Ag2AlBZrO6 (space group R3m) | RPBE | formation enthalpy -1.81 eV atom⁻¹
CdZrH6 (space group R-3m) | PET-OMAD-S (machine-learned potential) | formation enthalpy -0.04 eV atom⁻¹
RhCo (space group R-3m) | PBE | formation enthalpy 0.07 eV atom⁻¹
ZrTiInC (space group P-6m2) | LDA (remark: doubtful: it includes the strain energy of another functional's geometry) | formation enthalpy -0.75 eV atom⁻¹
hexagonal VSi2 | PBE | formation enthalpy -0.49 eV atom⁻¹ [experimental value: formation enthalpy = -122.2 kJ/mol (hexagonal, 298 K)]
ZnGe2HfO5 (space group P3m1) | PBE (remark: doubtful: it includes the strain energy of another functional's geometry) | formation enthalpy -1.73 eV atom⁻¹
ordered Pb2Si0.5Ge2.5 (space group Imm2) | PET-OMAD-S (machine-learned potential) | formation enthalpy 0.26 eV atom⁻¹
MgSnAs2 (space group Ima2) | PBE | formation enthalpy 0.09 eV atom⁻¹